Calculated properties

TlBiVI6 [P312] by r2SCAN with spin–orbit coupling → MAE per unit volume 0.21 MJ/m³, magneto-crystalline anisotropy energy E$_{MCA}$ 0.49 meV per magnetic atom
Ca3In2Si3O12 [Ia-3d], Si on In's site, in the growth that favours it most by r2SCAN with HSE06 band edges (remark: further charges may be stable) → midgap formation energy 0.86 eV